Formula, Symmetry, System, Method, Theoretical band gap [eV]
RbCdF3, Pm-3m, -, HSE06@PBE, 5.1
AlGa7P8, #156, "-3% biaxial strain parallel to (0001), zero out-of-plane strain", revPBE, 1.3